Calculated properties

[rMS-RPBEl] CaAu2In in Fm-3m, no. 225, mercury incorporated on the gold sublattice, 1/16 substitution: DOS within ~0.4 eV of E_F = 0.357 states/eV per atom
[BLYP] AlSi2O6 in C222, no. 21: DOS within ~0.4 eV of E_F = 0.582 states/eV per atom
[DFT (LDA)] Pt2Cu in Cmcm: DOS within ~0.2 eV of E_F = 0.987 states/eV per atom
[evGW0@r2SCAN] MgHgZnS3 in C2, no. 5: calculated widest band gap in the vicinity of the Fermi level = 2.320 eV, calculated energy separation between the highest filled and lowest empty states = 2.320 eV
[DFT-HSE06] InGa5N5Sb in P3m1, neutral Ga vacancy (site 3 of 5), 36-atom cell, from the pure elements (remark: doubtful: it includes the strain energy of another functional's geometry): E_form = 7.5 eV
[MACE-MPA-0 (machine-learned potential)] CoPt2(100) in I4/mmm, no. 139, 4.0 Å thin film: γ_surf = 2.1 J/m²
[vdW-DF] ordered Zr0.5Ti0.5Se2 in P2/m, no. 10, hafnium incorporated on the zirconium sublattice, 1/4 substitution (remark: doubtful: it includes the strain energy of another functional's geometry): substitutional energy = 0.1 eV
[r2SCAN+D3(BJ)-ATM] BaN3Cl in P2_1/m, no. 11: calculated widest band gap in the vicinity of the Fermi level = 4.516 eV, calculated energy separation between the highest filled and lowest empty states = 4.516 eV
[WC] Ta4VGe3 in C2/c, no. 15, neutral germanium-on-tantalum antisite defect, periodic cell with 32 atoms: DOS within ~0.4 eV of E_F = 0.561 states/eV per atom
[DFT-PBEsol] LaYNi2Ge4 in C2, no. 5, antimony incorporated on the germanium sublattice (site 1 of 4), 1/16 substitution: DOS within ~0.4 eV of E_F = 0.420 states/eV per atom
[BEEF-vdW] Y2PdGa2(010) in C2/m, no. 12, 8.6 Å thin film (remark: doubtful: it includes the strain energy of another functional's geometry): γ_surf = 1.3 J/m²
[SevenNet-l3i5 (machine-learned potential)] SiBi3O7 in P63, neutral O vacancy (3-fold site), 44-atom cell, from the pure elements: E_form = -0.6 eV